DFT results

monoclinic GeI8In2 (C2/m) was studied in r2SCAN+rVV10 (remark: the crystal is unstable), where its ΔE_rxn for decomposition yielding solid iodine equals 0.30 eV per I atom.